First-principles data

When the band of the Si-O stretch of OH bonded to Si (mixed with the motion of the slab's own bonds; 3 modes per cell) at the reacting site after the step O-H* + SiMe3(NMe2) → O-SiMe3* + HNMe2 on α-cristobalite SiO2(101) surface with 4.9 single silanol groups per nm² (computational cell 1.6 nm² in area) is calculated with PBEsol (remark: not checked against measurements; the product may have lower forms; rough, from few k-points), the total in-plane IR intensity per cell (both components added) is 230 km/mol. When the band of the Ge-O stretch of OH bonded to Ge (one mode per cell) at the reacting site after the step H2O(g) → OH* + H* (at neighbouring atoms of two dimers in one row (bare Ge and bare Ge)) on clean Si(001)-2×1 (2.4 nm² cell) is calculated with PBEsol (remark: not checked against measurements; the product may have lower forms; rough, from few k-points), the total in-plane IR intensity per cell (both components added) is 25 km/mol. When the band of the rock of CH3 bonded to N (the 2nd highest in wavenumber of 3 such; 3 modes per cell) at the reacting site after the step O-H* + Hf(NMe2)4 → O-Hf(NMe2)3* + HNMe2 on β-Si3N4(0001) with 6.0 OH/nm² and 6.0 NH/nm² (computational cell 1.5 nm² in area) is calculated with PBEsol (remark: not checked against measurements; the product may have lower forms; rough, from few k-points), the total in-plane IR intensity per cell (both components added) is 3.0 km/mol.